{"formula": "amorphous In-Ga-O with In:Ga = 1:1", "case": "In atom (bonded to 4 O and 1 H; to 5 O without the defect; 2.12 Å from the defect) at an O vacancy holding one H (charge +1; as H on metal; the missing O was bonded to 1 In and 2 Ga; nearest metals Ga at 1.9 Å, In at 2.2 Å, Ga at 2.4 Å, Ga at 2.9 Å and Ga at 3.5 Å)", "xc": "r²SCAN", "remark": "not checked against measurements; a learned potential made the glass; without the cell's charged background, about 0.2 eV higher per unit of positive charge; with the core hole its sign may differ", "In 1s binding energy shift in the initial-state approximation, relative to the In mean in the pristine film [eV]": 0.76, "In 1s binding energy shift in the initial-state approximation, relative to the same atom without the defect [eV]": 0.53}